Calculated properties

Within r²SCAN, a (11$\bar{2}$6)-oriented rhombohedral NbGaF$_{6}$ surface (R$\bar{3}$) is found to have a specific surface energy of 0.04 J m⁻².

Ta4GaC3 (P63/mmc) was studied in r²SCAN, where its theoretical density equals 13.58 g cm⁻³, its energy relative to competing phases equals -8 meV atom⁻¹, its cohesive energy equals 7.85 eV/atom and its DOS at the Fermi level equals 0.30 per eV per atom.

the WSeS/HfS$_{3}$ vdW heterojunction was studied in r2SCAN+rVV10, where its interlayer binding energy equals 17.6 meV/Å², its interlayer distance equals 3.35 Å and its interfacial dipole step ΔV equals 0.0294 eV.

BaI$_{2}$(101) with an AgScSe$_{2}$(10$\bar{1}$2) overlayer was studied in r2SCAN+rVV10, where its work of separation equals 0.468 J m⁻², its shortest film–substrate distance equals 2.72 Å and its interface dipole barrier equals 0.259 eV.

SnNb$_{2}$O$_{6}$(001) with a TiN(100) overlayer was studied in r2SCAN+rVV10, where its shortest film–substrate distance equals 1.99 Å and its interface dipole barrier equals -1.84 eV.

Within r2SCAN+rVV10, Ge$_{2}$Sb$_{2}$Te$_{5}$(0001) with a cubic GeTe(111) overlayer is found to have a work of separation of 0.487 J m⁻², a shortest film–substrate distance of 3.14 Å and an interface dipole barrier of 0.196 eV.

Within r²SCAN, the interface between PtSn and amorphous HfO$_{2}$ (remark: a learned potential made the glass; this method failed a lab check: effective work function on HfO₂) is found to have an effective gate work function φ$_{m}$,eff of 4.43 eV.

NdOBr(001) with a Bi$_{2}$OS$_{2}$(001) overlayer was studied in r2SCAN+rVV10, where its work of separation equals 0.346 J m⁻², its shortest film–substrate distance equals 3.43 Å and its interface dipole barrier equals -0.135 eV.